DFT results

Formula  Symmetry  Case  Functional  Remark  Work function Φ [eV]
hafnium germanide (HfGe)  #225  (001)-oriented surface, film 5.4 angstroms in thickness  PBEsol  doubtful  4.55
titanium niobium boride (Ti₂NbB₄)  #71  (100)-oriented surface, film 7.6 angstroms in thickness  HSE12+SOC  -  3.96
intermetallic Au₂Al  #225  (110)-oriented surface, film 4.2 angstroms in thickness  r2SCAN+SOC  doubtful  4.78
cobalt(II) selenide (CoSe)  #166  nanosheet, 1L  rMS-RPBEl  -  4.28